First-principles data

Within r²SCAN+SOC, trigonal PdAuSb$_{2}$ (P-3m1) is found to have a cell volume per atom of 22 Å^3/atom. Within rVV10, Ge2S3Se (Pm) (+2% biaxial strain in the (100) plane) (remark: without LO-TO splitting) is found to have an ω$_{max}$(Γ) of 328 cm-1.